Calculated properties

Formula & Symmetry & Case & Functional & Remark & Result \\
\hline
amorphous Ga-Zn-O with Ga:Zn = 5:1 & - & O atom (bonded to 2 Ga and 1 Zn; 2.41 Å from the defect) at an O vacancy holding two H (charge +2; as one H on metal and a hydroxyl; the missing O was bonded to 3 Ga; nearest metals Ga at 1.9 Å, Ga at 2.0 Å, Ga at 2.1 Å, Zn at 3.0 Å and Ga at 3.1 Å) & DFT (r2SCAN) & not checked against measurements; a learned potential made the glass; without the cell's charged background, about 0.2 eV higher per unit of positive charge; with the core hole its sign may differ & initial-state O 1s binding-energy shift (relative to its element's mean in the defect-free film) -0.01 eV; initial-state O 1s binding-energy shift (relative to the same atom without the defect) 0.26 eV \\
amorphous Al2O3 between W(110) electrodes with 6.2 more O per nm² & - & O atom (bonded to 3 Al at 1.78 to 1.92 Å; 2.5 Å from the defect's centre; 3.7 Å into the amorphous Al2O3 from the electrode's outer plane) at an O vacancy (1.4 Å outside the electrode's outer plane) in a stack & LAK ΔSCF on r2SCAN geometries & atoms' shifts narrowly missed their lab check; one small model of the interface; the stack has a lower, rebuilt form & core-level O 1s binding-energy shift (relative to the same atom without the defect) -0.21 eV \\
monoclinic HfO2 & - & Tc substitutional on Hf, charge -2, spin 1/2, about C1 symmetry, nucleus: Tc with 6 O at 2.07 to 2.33 Å, part of the defect and with the most spin & r2SCAN on HSE06 geometries & - & net spin on the atom (in its Voronoi cell) 0.889 electrons \\
hydroxylated α-Al2O3 substrate, (0001) face, bridging OH site density 15.3 nm⁻² & - & reaction O-H* + Ta(NtBu)(NEt2)3 → O-Ta(NtBu)(NEt2)2* + HNEt2 (first ligand exchange), 1.37 nm² cell & r2SCAN+rVV10 & - & length of the new Ta-O bond in the product 2.26 Å \\
Mo2C & Pbcn & In migration by the vacancy mechanism, on Mo's site, paired with a vacancy of Mo, axes a < c < b, rich limits set by the pure elements or spontaneous vacancies, ignoring other compounds & optB86b-vdW on r2SCAN geometries & the same calculation in r2SCAN missed its lab check; diffusion in real samples may be far faster & activation energy of diffusion with equilibrium vacancies (Mo-rich) 5.23 eV; activation energy of diffusion with equilibrium vacancies (C-rich) 4.95 eV \\
4-atom Sb cluster on TiN(111) terminated by a complete F layer at the positions of the next N layer & - & lowest form found, unreacted with the surface & DFT (PBEsol) & the same calculation in r2SCAN+rVV10 missed its lab check; an idealized termination & binding energy per atom against free atoms (positive if bound) 2.64 eV; energy to split into adsorbed clusters of 2 and 2 atoms 3.47 eV \\
pristine (111) facet of Pt & - & ordered monolayer of the carboxylic acid C7H5F9O2 (R-COOH → RCOO* + ½ H2, R = 1H,1H,2H,2H-perfluorohexyl), 2.5 molecules per nm², 1 per cell & rev-vdW-DF2 & not checked against measurements & reaction energy per molecule (from the uncoated surface and the gas, negative if favourable) -0.68 eV; reaction energy per area (from the uncoated surface and the gas, negative if favourable) -1.7 eV/nm²; work function of the uncoated surface 5.97 eV \\
the aqueous cleavage of the Si-Si bond of Si(OH)3-SiF3 (a cluster model of silicon) by water & - & 3 further explicit waters, in pure water, associative path & ωB97M-V/SMD//B3LYP-D4 & this method missed its lab check & Gibbs energy of the reactant complex relative to the separated reactants (25 °C) 4.5 kJ/mol; Gibbs energy of the first transition state relative to the separated reactants (Si-O forms, 25 °C) 28.3 kJ/mol; Gibbs energy of the first intermediate relative to the separated reactants (adduct, 25 °C) 24.8 kJ/mol; Gibbs energy of the second transition state relative to the separated reactants (Si-Si breaks and H transfer, 25 °C) 50.6 kJ/mol; Gibbs energy of the second intermediate relative to the separated reactants (with the bond broken and a new group on the center, 25 °C) 10.2 kJ/mol; Gibbs energy of the third transition state relative to the separated reactants (H transfer, 25 °C) 11.2 kJ/mol \\
gas-phase abstraction step Al(CH3CH(CH3)O)(CH3)2 + F → Al(CH3C(CH3)O)(CH3)2 + HF & - & - & ωB97X-D3(BJ) & - & reaction entropy at 298 K and 1 bar 21.1 J/(mol K); zero-point contribution to the reaction enthalpy -12.3 kJ/mol \\
clean rutile SnO2 (110) surface & - & ordered monolayer of the phosphonic acid C6H6F9O3P (R-PO(OH)2 → RPO3H* + H*, R = 1H,1H,2H,2H-perfluorohexyl, H* on a surface anion), 2.33 molecules per nm², 1 per cell & r2SCAN+rVV10 on rev-vdW-DF2 geometries & this kind of calculation missed its lab check; sensitive to the slab's thickness; such changes were mostly too negative; protons moved, so the layer isn't quite the equation's product & change in work function on coating (the step in the vacuum level, with no band bending) -0.05 eV \\
the aqueous cleavage of the Si-O bond of Si(C6H5)(OH)2-OSiH3 (a cluster model of a low-k film or a silane's monolayer) by HF with H3O⁺ & - & 3 further explicit waters, etchant at 1 mol/L, its parts already together, associative path & LC-ωPBE-D3(BJ)/SMD//B3LYP-D4 & this method missed its lab check & Gibbs energy barrier at 25 °C (largest rise from the reactants or any minimum reached first) 54.6 kJ/mol; log10 of the Eyring rate per bond in s⁻¹ (25 °C, 1 mol/L of preassociated etchant) 3.2 \\
parallel-plate capacitor of wurtzite-type Al0.67Sc0.33N(0001) with both Pt(111) plates grounded & - & 8 cation planes thick, ordered alloy with zigzag chains of the rarer cation, fcc Pt strained to fit the film, abrupt single-domain model, with 1 N removed and 1 O added for each outermost cation at its top interface, polarized toward the top interface & PBEsol on r2SCAN+rVV10 geometries & not checked against measurements; a band edge is near the Fermi level in r2SCAN+rVV10, so carriers may spill into the film & shift of the top interface's electron barrier from the stoichiometric interface's -2.10 eV \\